First-principles data

1. AgCa3 in Cmcm: DFT-r2SCAN C44 4.0 GPa, C55 15.9 GPa, C66 14.7 GPa
2. Cr2V in I4/mmm: DFT-r2SCAN C11 265 GPa, C12 56.4 GPa, C13 25.9 GPa, C33 268 GPa, C44 75.9 GPa, C66 74.5 GPa
3. V2ZrSr3O9 in C2: r²SCAN+U C44 97.9 GPa, C55 102 GPa, C66 96.8 GPa, C15 -4.2 GPa, C25 10.9 GPa, C35 3.4 GPa
4. Ru6ZrYB4 in Pmmm: DFT-r2SCAN C44 91.2 GPa, C55 127 GPa, C66 124 GPa